First-principles data

ZnTe (F-43m) with Al replacing 1.56% of the Zn atoms (2.8×10²⁰ cm⁻³) (without spin-orbit coupling, r2SCAN+rVV10 cell size and shape kept as before doping, periodically spaced neutral dopants) was studied in LAK on r2SCAN geometries (remark: not checked against measurements), where its undoped-host L-valley offset E<sub>L</sub> − E<sub>c</sub> equals 0.255 eV and its doping-induced change in the conduction valley offset E<sub>L</sub> − E<sub>c</sub> equals -0.002 eV.
GaSb (F-43m) with C on 6.25% of the Ga sites (1.1×10²¹ cm⁻³) (periodic array of neutral dopants, at the undoped r2SCAN+rVV10 lattice, no spin-orbit coupling) was studied in r2SCAN (remark: not checked against measurements; its carriers are neither clearly free nor bound), where its undoped-host L-valley offset E<sub>L</sub> − E<sub>c</sub> equals 0.195 eV and its CBM-referenced energy of the pristine host's conduction valley at 0.81 of the Γ→X path equals 0.559 eV.